Calculated properties

amorphous Ga-Zn oxide (Ga:Zn = 1:5), Zn atom (bonded to 4 O; 3.83 Å from the defect) at an O vacancy holding one H (charge -1; as H on metal; the missing O was bonded to 1 Ga and 3 Zn; nearest metals Ga at 1.7 Å, Zn at 1.8 Å, Zn at 2.3 Å, Zn at 2.6 Å and Zn at 3.1 Å) | DFT (r2SCAN) (remark: not checked against measurements; a learned potential made the glass; it may ionize in a larger cell; metals trap two of the electrons, and in HSE06 such forms are almost never as stable as charge +1; without the cell's charged background, about 0.2 eV higher per unit of positive charge; with the core hole its sign may differ) | initial-state Zn 1s binding-energy shift (relative to its element's mean in the defect-free film): 0.29 eV | initial-state Zn 1s binding-energy shift (relative to the same atom without the defect): -0.07 eV
4H-SiC (space group No. 186), complex of C-site N and Si-site Ti (N_C–Ti_Si), 4H polytype, charge 0, spin 1/2, on the hexagonal site of C and the quasi-cubic site of Si, about Cs symmetry, nucleus: C with 3 Si at 1.83 to 1.85 Å and 1 Ti at 2.02 Å, 2.02 Å from the atom with the most spin, mean of 2 alike | PBEsol on HSE06 geometries | isotropic ¹³C hyperfine coupling a: -6.60 MHz | axial ¹³C hyperfine coupling b (A∥ = a + 2b): 0.38 MHz | net spin on the atom (in its Voronoi cell): 0.005 electrons
Mo₃Al (space group No. 223), vacancy-mediated Pd diffusion, replacing molybdenum, with a molybdenum-site vacancy as its partner | RPBE on r2SCAN geometries (remark: not checked against measurements; an upper bound; activation energies built on it missed their lab check) | migration barrier (along [010]): 3.22 eV | upper bound on the migration barrier (in all three dimensions): 3.62 eV | top of the highest hop in which the guest moves (above the lowest guest-vacancy pair): 2.33 eV
homogeneous gas reaction RhCl₃ + GeH₂ → Rh(GeH₂Cl)Cl₂ (bond insertion) | ωB97X-D3(BJ) | Rh-Cl distance (broken bond, in the product): 3.55 Å | Rh-Cl Mayer bond order (broken bond, in the product): 0.06 | Rh-Ge distance (new bond in the product): 2.39 Å | Rh-Ge Mayer bond order (new bond in the product): 0.83 | Ge-Cl distance (new bond in the product): 2.14 Å | Ge-Cl Mayer bond order (new bond in the product): 1.04
O/Nb(110) with 9.8 O atoms nm⁻² adsorbed on the originally clean surface, removal of one surface atom as Nb(g), in-plane supercell area: 0.92 nm2 | RPBE//r2SCAN+rVV10 (remark: not checked against measurements; an upper bound) | removal energy (at the easiest site found, with any ligands taken from the surface): 5.93 eV
O_i point defect near the interface of a-HfO₂ on a-InGaZnO₄, depth of 4.5 Å in amorphous InGaZnO₄ from interface 2, 2 O neighbor(s) in charge state +2, 1 In and 2 Zn neighbor(s) in charge state -2 | TASK (remark: one site in one model; the glass itself may hold the carrier; not converged with the cell's size; the same calculation in HSE06 missed its lab check) | transition level above valence band of amorphous InGaZnO4 (+1/0): 0.63 eV
bare monoclinic ZrO2(001), etch step *ZrBr + HBr(g) → *ZrBr-Br + H (on 1 O), where Br is shared with Zr (HBr splitting its H-Br bond; once the site has reacted with 1 HBr), 1.07 nm² cell | transition-state theory on rev-vdW-DF2//r2SCAN+rVV10 (remark: not checked against measurements; a lower path may exist; the saddle may be that of another motion; the surface is metastable, as it has a lower form) | log10 of the rate constant of crossing the barrier in s⁻¹ (from the adsorbed state, 25 °C): 9.7 | log10 of the rate constant of crossing the barrier in s⁻¹ (from the adsorbed state, 250 °C): 11.1 | log10 of the rate constant of crossing the barrier in s⁻¹ (from the adsorbed state, 600 °C): 11.8
amorphous SiO₂ film with W(110) top and bottom electrodes and 1.8 × 10¹⁴ cm⁻² of extra oxygen, O atom (bonded to 1 Si at 1.60 Å and 1 La at 2.20 Å with an angle of 137°; bonded to the added La; 4.5 Å into the amorphous SiO2 from the electrode's outer plane) at La on Si's site (3.0 Å into the amorphous SiO2 from the electrode's outer plane) in a stack | PBEsol ΔSCF on r2SCAN geometries (remark: atoms' shifts narrowly missed their lab check; one small model of the interface; the stack has a lower, rebuilt form; includes a wider rearrangement of the stack; atoms move off their sites; the shift's zero is unsure by a few tenths of an eV) | core-level O 1s binding-energy shift (relative to the mean line 3 to 5.5 Å from the metal in the amorphous SiO2 without the defect): -1.83 eV | initial-state part of the O 1s shift (relative to the mean line 3 to 5.5 Å from the metal in the amorphous SiO2 without the defect): -1.18 eV | final-state (screening) part of the O 1s shift (relative to the mean line 3 to 5.5 Å from the metal in the amorphous SiO2 without the defect): -0.65 eV
HCOOH(ads) on C₂H₅-precovered Ru(101̄5) with a C₂H₅ areal density of 5.9 × 10^14 cm⁻², periodic surface cell of 1.35 square nanometres | rev-vdW-DF2 (remark: this method missed its lab check on clean surfaces; the layer rearranges into a higher form than its reference, and a lower one may exist; the layer has a lower arrangement that the search missed; the search may have missed a lower arrangement of the layer) | adsorption energy (negative if bound): -0.48 eV
HfZrO₄ (space group No. 7), complex of O-site N and Hf-site Sr (N_O–Sr_Hf), polar orthorhombic phase, Hf and Zr in alternate (001) planes, charge -1, at a 4-fold site of O, C1 symmetry, local vibrational mode: the only one, mainly a stretch of O-N | HSE06 at r2SCAN's lattice (remark: its lab check passed, but had no case like this; may lie within the host's longitudinal optical band) | harmonic wavenumber: 864 cm-1
aqueous cleavage of the Ge-O bond of Ge(GeH3)2(OH)-OGeH3 (a cluster model of germanium's native oxide) by H2O2 (keeping its O-O bond), 3 additional explicit H₂O, etchant at 1 mol L⁻¹, associative reaction path | ωB97M-V/C-PCM//B3LYP-D4 (remark: this method missed its lab check; the change with temperature is unreliable) | log10 of the Eyring rate per bond in s⁻¹ (80 °C, 1 mol/L of etchant): -3.2
protolytic cleavage of a ligand from RuF₅ by (CH₃)₂NNH₂ yielding Ru(CH₃N(CH₃)NH)F₄ and HF in the gas phase | ωB97M-V//ωB97X-D3(BJ) | Eckart tunneling factor at the highest transition state (100 °C, quartet path): 1 | Eckart tunneling factor at the highest transition state (200 °C, quartet path): 1 | Eckart tunneling factor at the highest transition state (300 °C, quartet path): 1 | Eckart tunneling factor at the highest transition state (400 °C, quartet path): 1
gaseous Al(MeCp)Me, name: methyl(methylcyclopentadienyl)aluminium | binary-encounter-Bethe (BEB) theory on G0W0 levels//ωB97X-D3(BJ) (remark: not checked against measurements) | total electron-impact ionization cross section at 8 eV: 0.483 Å² | total electron-impact ionization cross section at 10 eV: 1.32 Å² | total electron-impact ionization cross section at 12 eV: 2.59 Å² | total electron-impact ionization cross section at 15 eV: 5.04 Å² | total electron-impact ionization cross section at 20 eV: 9.93 Å² | total electron-impact ionization cross section at 30 eV: 16.6 Å²
oxygen vacancy with incorporated chlorine near the interface between amorphous HfO₂ and the amorphous SiO₂ beneath it, a-HfO₂ side of interface 1, d = 2.7 Å | HISS (remark: one site in one model; a metastable level in HSE06; involves a charge at which the stack's own anions bond to each other; the same calculation in HSE06 missed its lab check) | transition level above valence band of amorphous HfO2 (+3/+2): 1.52 eV
2H-AlN, complex of Al-site B and Al-site Ge (B_Al–Ge_Al), charge -1, atom: B with 3 N at 1.39 to 1.57 Å, part of the defect | r2SCAN ΔSCF (remark: such values missed their lab check, which had only other elements) | core-level B 1s binding-energy shift (relative to B on Al's site at charge 0): -2.08 eV | initial-state part of the B 1s shift (relative to B on Al's site at charge 0): -1.95 eV | final-state (screening) part of the B 1s shift (relative to B on Al's site at charge 0): -0.13 eV
Nb4N3 (space group I4/mmm), Mn migration by the vacancy mechanism, on Nb's site, paired with a vacancy of Nb | PBEsol on r2SCAN geometries (remark: not checked against measurements; activation energies built on it missed their lab check) | migration barrier (within the (001) plane): 3.27 eV | upper bound on the migration barrier (in all three dimensions): 3.51 eV | top of the highest hop in which the guest moves (above the lowest guest-vacancy pair): 1.08 eV
N2O adsorbed on W(110), with half a layer of O in threefold hollows (2×1), coverage 0.88 per nm², intact | r2SCAN+rVV10 (remark: at best metastable, as a reacted form is lower in r2SCAN+rVV10) | shortest bond from adsorbate N to surface W: 2.04 Å | largest change in N-N bond length on adsorption: 0.301 Å | largest change in N-O bond length on adsorption: 0.012 Å
Mo₃Si (space group No. 223), Br at a vacancy trap on the Si sublattice, Br neighboring 12 Mo, incl. Si vacancy formation, μ_Br from HBr with H₂ as product, μ_Si from pure Si | r2SCAN+rVV10 on rescaled r2SCAN geometries (remark: not checked against measurements) | solution energy (without zero-point energy): 5.96 eV | solution energy (with zero-point energy from r2SCAN): 5.95 eV
Au (space group No. 225), Cl diffusing interstitially, highest-energy TS for 3D migration, Cl neighbors: 7 Au | DFT (r2SCAN) (remark: rough, from a coarse k-mesh) | relaxation volume: 34.6 Å³
amorphous indium-zinc oxide (1:5 In:Zn), O atom (bonded to 4 Zn; 3.03 Å from the defect) at interstitial H (charge +1; as a hydroxyl; nearest metals Zn at 2.2 Å, Zn at 2.3 Å, Zn at 2.5 Å, Zn at 2.8 Å and Zn at 2.9 Å) | DFT (r2SCAN) (remark: such values missed their lab check; a learned potential made the glass) | quadrupole coupling C_Q of ¹⁷O: 3.12 MHz | field-gradient asymmetry η: 0.61
amorphous indium-gallium oxide (1:5 In:Ga), O atom (of a hydroxyl; neighbours Ga at 1.95 Å (which has 4 O), Ga at 2.24 Å (5 O), In at 2.24 Å (6 O); H at 0.995 Å; 0.99 Å from the defect) at interstitial H (charge +1; as a hydroxyl; nearest metals Ga at 2.4 Å, Ga at 2.5 Å, Ga at 2.6 Å, In at 2.8 Å and Ga at 2.8 Å), broadened by 1 eV, energy scale aligned to the experimental peak of ZnO | r2SCAN with a full core hole (remark: such values missed their lab check; a learned potential made the glass) | onset of the O K-edge absorption (where the cross-section reaches 0.25 Mb): 533.82 eV | centroid of the O K-edge absorption (over 528 to 548 eV): 539.88 eV | peak energy of the O K-edge absorption (1st of 3 peaks): 535.1 eV | peak energy of the O K-edge absorption (2nd of 3 peaks): 537.6 eV | peak energy of the O K-edge absorption (3rd of 3 peaks): 541.0 eV
Al (space group No. 225), randomly distributed substitutional S on Al sites, N_defects/N_sites = 5.8/100 | DFT-PBEsol (remark: many defects may have changed form on relaxing) | root-mean-square displacement of the atoms from their lattice sites: 0.25 Å | largest principal strain against the perfect crystal at equal volume (in any cell, uncertain by up to 2 points): 1.2 %
gaseous Pt(NH2)(acac), name: (acetylacetonato)(amido)platinum | ωB97M-V//ωB97X-D3(BJ) (remark: not checked against measurements) | vertical ionization energy: 7.89 eV | adiabatic ionization energy: 7.55 eV | vertical electron affinity: 0.27 eV | adiabatic electron affinity: 1.11 eV | anion vertical detachment energy: 2.01 eV
Zr at an W site in a-W₂C, arithmetic mean over sites | RPBE on r2SCAN geometries (remark: not checked against measurements; a learned potential made the glass) | substitution energy (against bulk Zr and bulk W): -1.09 eV